Simulation summary

A neutral Cu interstitial in Sr6N2OF3 [C2/m] (36-atom cell) was studied in r²SCAN, where its largest shift of a host atom equals 0.649 Å.
Within HSE, Si substituting for Al (next to 4 As) in Ga2Al4N3As3 [P3m1] (1 in 12) is found to have a density of states within about 0.4 eV of the Fermi level of 0.101 states/eV per atom.